Crystal; System; Theory; Remark; Result
amorphous phase of InGaZnO₄ (3 K/ps quench); O atom (bonded to 3 In and 1 Zn at 2.13 to 2.20 Å), defect-free, quenched sample 5; DFT (r2SCAN); "such values missed their lab check; a learned potential made the glass"; "quadrupole coupling C_Q of ¹⁷O -2.80 MHz; field-gradient asymmetry η 0.47"
amorphous In-Ga-Zn oxide (In:Ga:Zn = 10:1:1); O atom (bonded to 4 In at 2.16 to 2.19 Å), defect-free, quenched sample 1; LAK on r2SCAN geometries; "such values missed their lab check; a learned potential made the glass"; quadrupole coupling C_Q of ¹⁷O -1.35 MHz
amorphous In-Ga-Zn oxide (In:Ga:Zn = 3:1:1); O atom (bonded to 4 In at 2.13 to 2.35 Å), defect-free, quenched sample 1; r2SCAN with semicore states; "such values missed their lab check; a learned potential made the glass"; quadrupole coupling C_Q of ¹⁷O 3.44 MHz
In-Zn-O in the amorphous phase (In:Zn at. ratio 1:1); O atom (bonded to 1 In and 3 Zn at 1.94 to 2.23 Å), defect-free, quenched sample 4; HSE06 on r2SCAN geometries; "such values missed their lab check; a learned potential made the glass; the sign means little, as η is near 1"; quadrupole coupling C_Q of ¹⁷O 2.06 MHz
amorphous indium gallium zinc oxide with an atomic ratio of In:Ga:Zn = 3:1:2; O atom (bonded to 1 In, 1 Ga and 1 Zn at 1.81 to 2.14 Å), defect-free, quenched sample 3; LAK on r2SCAN geometries; "such values missed their lab check; a learned potential made the glass"; quadrupole coupling C_Q of ¹⁷O 4.52 MHz
amorphous indium gallium zinc oxide with an atomic ratio of In:Ga:Zn = 1:2:1; "O atom (bonded to 3 Ga; 3.52 Å from the defect) at an O vacancy holding one H (charge +1; as H on metal; the missing O was bonded to 1 In, 2 Ga and 1 Zn; nearest metals Ga at 1.8 Å, Ga at 2.1 Å, In at 2.2 Å, Zn at 2.4 Å and Zn at 3.6 Å)"; DFT (r2SCAN); "such values missed their lab check; a learned potential made the glass"; "quadrupole coupling C_Q of ¹⁷O 5.72 MHz; field-gradient asymmetry η 0.43"
amorphous Ga-Zn oxide (Ga:Zn = 5:1); "O atom (bonded to 3 Ga; 2.31 Å from the defect) at an O vacancy (charge +2; the missing O was bonded to 4 Ga; nearest metals Ga at 1.9 Å, Ga at 2.1 Å, Ga at 2.2 Å, Ga at 2.4 Å and Ga at 3.6 Å)"; LAK on r2SCAN geometries; "such values missed their lab check; a learned potential made the glass"; quadrupole coupling C_Q of ¹⁷O 5.98 MHz
amorphous-phase In₂O₃; O atom (bonded to 3 In at 2.04 to 2.07 Å), defect-free, quenched sample 3; LAK on r2SCAN geometries; "such values missed their lab check; a learned potential made the glass"; quadrupole coupling C_Q of ¹⁷O 4.21 MHz
Ga-Zn-O in the amorphous phase (Ga:Zn at. ratio 2:1); O atom (bonded to 2 Ga and 1 Zn at 1.80 to 2.02 Å), defect-free, quenched sample 2; HSE06 on r2SCAN geometries; "such values missed their lab check; a learned potential made the glass"; quadrupole coupling C_Q of ¹⁷O -5.05 MHz
amorphous In-Zn oxide (In:Zn = 1:5); "O atom (bonded to 1 In and 3 Zn; 3.51 Å from the defect) at an O vacancy holding one H (charge -1; as H on metal; the missing O was bonded to 4 Zn; nearest metals Zn at 1.8 Å, Zn at 1.9 Å, Zn at 2.4 Å, Zn at 2.6 Å and Zn at 3.2 Å)"; HSE06 on r2SCAN geometries; "such values missed their lab check; a learned potential made the glass; it may ionize in a larger cell; metals trap two of the electrons, and in HSE06 such forms are almost never as stable as charge +1"; quadrupole coupling C_Q of ¹⁷O 3.15 MHz
amorphous In-Ga oxide (In:Ga = 1:2); "O atom (bonded to 3 Ga; 3.93 Å from the defect) at an O vacancy holding two H (charge +2; as one H on metal and a hydroxyl; the missing O was bonded to 4 Ga; nearest metals Ga at 1.8 Å, Ga at 2.0 Å, Ga at 2.2 Å, Ga at 2.2 Å and Ga at 3.3 Å)"; HSE06 on r2SCAN geometries; "such values missed their lab check; a learned potential made the glass"; quadrupole coupling C_Q of ¹⁷O 5.43 MHz
amorphous indium gallium zinc oxide with an atomic ratio of In:Ga:Zn = 4:1:1; "O atom (bonded to 2 In and 1 Ga; 2.63 Å from the defect) at an O vacancy holding one H (charge +1; as H on metal; the missing O was bonded to 4 In; nearest metals In at 2.0 Å, In at 2.3 Å, In at 2.6 Å, In at 2.6 Å and In at 3.5 Å)"; HSE06 on r2SCAN geometries; "such values missed their lab check; a learned potential made the glass"; quadrupole coupling C_Q of ¹⁷O 4.02 MHz
amorphous indium gallium zinc oxide with an atomic ratio of In:Ga:Zn = 1:3:6; O atom (bonded to 1 Ga and 2 Zn at 1.80 to 1.91 Å), defect-free, quenched sample 3; r2SCAN with semicore states; "such values missed their lab check; a learned potential made the glass"; quadrupole coupling C_Q of ¹⁷O 3.83 MHz
amorphous indium gallium zinc oxide with an atomic ratio of In:Ga:Zn = 5:1:3; O atom (bonded to 2 In and 2 Zn at 1.99 to 2.29 Å), defect-free, quenched sample 3; LAK on r2SCAN geometries; "such values missed their lab check; a learned potential made the glass"; quadrupole coupling C_Q of ¹⁷O 2.25 MHz
amorphous indium gallium zinc oxide with an atomic ratio of In:Ga:Zn = 2:1:1; "O atom (bonded to 2 In and 2 Zn; 3.61 Å from the defect) at interstitial H (charge -1; as H on metal; nearest metals Zn at 1.7 Å, In at 1.9 Å, In at 2.6 Å, Zn at 2.7 Å and In at 3.0 Å)"; LAK on r2SCAN geometries; "such values missed their lab check; a learned potential made the glass; usually not the lowest form at this charge"; quadrupole coupling C_Q of ¹⁷O 3.04 MHz
In-Ga-O in the amorphous phase (In:Ga at. ratio 3:1); "O atom (bonded to 2 In and 1 Ga; 3.43 Å from the defect) at interstitial H (charge -1; as a hydroxyl; nearest metals In at 2.6 Å, Ga at 2.8 Å, Ga at 2.8 Å, In at 2.9 Å and Ga at 3.0 Å)"; LAK on r2SCAN geometries; "such values missed their lab check; a learned potential made the glass; it may ionize in a larger cell; metals trap two of the electrons, and in HSE06 such forms are almost never as stable as charge +1; the sign means little, as η is near 1"; quadrupole coupling C_Q of ¹⁷O 3.74 MHz
amorphous In-Ga oxide (In:Ga = 2:1); "O atom (bonded to 3 In; 2.68 Å from the defect) at an O vacancy holding one H (charge +1; as H on metal; the missing O was bonded to 3 In and 1 Ga; nearest metals In at 2.1 Å, Ga at 2.1 Å, In at 2.4 Å, In at 2.6 Å and In at 3.3 Å)"; DFT (r2SCAN); "such values missed their lab check; a learned potential made the glass"; "quadrupole coupling C_Q of ¹⁷O 4.55 MHz; field-gradient asymmetry η 0.52"
amorphous indium gallium zinc oxide with an atomic ratio of In:Ga:Zn = 2:2:1; O atom (bonded to 3 In and 1 Ga at 1.94 to 2.43 Å), defect-free, quenched sample 1; HSE06 on r2SCAN geometries; "such values missed their lab check; a learned potential made the glass"; quadrupole coupling C_Q of ¹⁷O 3.53 MHz
amorphous indium gallium zinc oxide with an atomic ratio of In:Ga:Zn = 5:1:6; "O atom (bonded to 3 In and 1 Zn; 3.64 Å from the defect) at interstitial H (charge +1; as a hydroxyl; nearest metals Zn at 2.4 Å, Zn at 2.6 Å, In at 2.7 Å, In at 2.9 Å and Zn at 3.0 Å)"; DFT (r2SCAN); "such values missed their lab check; a learned potential made the glass"; "quadrupole coupling C_Q of ¹⁷O -1.98 MHz; field-gradient asymmetry η 0.47"
amorphous In-Ga-Zn oxide (In:Ga:Zn = 1:1:2); "O atom (bonded to 2 In and 1 Ga; 3.30 Å from the defect) at interstitial H (charge -1; as a hydroxyl; nearest metals Ga at 2.5 Å, Zn at 2.8 Å, In at 2.9 Å, Ga at 3.0 Å and Zn at 3.3 Å)"; LAK on r2SCAN geometries; "such values missed their lab check; a learned potential made the glass; metals trap two of the electrons, and in HSE06 such forms are almost never as stable as charge +1; includes a lasting rearrangement of the glass"; quadrupole coupling C_Q of ¹⁷O 5.07 MHz
In-Ga-O in the amorphous phase (In:Ga at. ratio 1:1); O atom (bonded to 2 In and 1 Ga at 1.85 to 2.23 Å), defect-free, quenched sample 3; LAK on r2SCAN geometries; "such values missed their lab check; a learned potential made the glass"; quadrupole coupling C_Q of ¹⁷O -4.23 MHz
Ga-Zn-O in the amorphous phase (Ga:Zn at. ratio 1:1); O atom (bonded to 3 Ga at 1.86 to 1.89 Å), defect-free, quenched sample 1; r2SCAN with semicore states; "such values missed their lab check; a learned potential made the glass"; quadrupole coupling C_Q of ¹⁷O 5.42 MHz
amorphous In-Ga-Zn oxide (In:Ga:Zn = 1:1:4); O atom (bonded to 4 Zn at 1.90 to 2.01 Å), defect-free, quenched sample 3; LAK on r2SCAN geometries; "such values missed their lab check; a learned potential made the glass"; quadrupole coupling C_Q of ¹⁷O -1.28 MHz
amorphous indium gallium zinc oxide with an atomic ratio of In:Ga:Zn = 2:1:2; "O atom (bonded to 3 In and 1 Ga; 3.31 Å from the defect) at an O vacancy (charge 0; the missing O was bonded to 1 In and 2 Ga; nearest metals Ga at 1.6 Å, Ga at 1.6 Å, In at 2.7 Å, Ga at 3.2 Å and Zn at 3.3 Å)"; LAK on r2SCAN geometries; "such values missed their lab check; a learned potential made the glass"; quadrupole coupling C_Q of ¹⁷O -3.30 MHz